gallium(III) arsenide (GaAs) (F-43m, no. 216), under uniaxial tension along [211], all other stress components relaxed by PBEsol (remark: not checked against measurements) → engineering tensile strain at the peak stress 18.8 %
carbon (C) (Fd-3m, no. 227), under uniaxial tension along [100], all other stress components relaxed by PBEsol (remark: not checked against measurements) → engineering tensile strain at the peak stress 37.5 %
CoSi2 (Fm-3m), fluorite-type structure, in tension along [210], other stresses relaxed by r²SCAN (remark: not checked against measurements; in r2SCAN an instability sets in before the peak) → engineering tensile strain at the peak stress 35 %
indium(III) phosphide (InP) (F-43m, no. 216), under uniaxial tension along [100], all other stress components relaxed by PBEsol (remark: not checked against measurements) → engineering tensile strain at the peak stress 32.5 %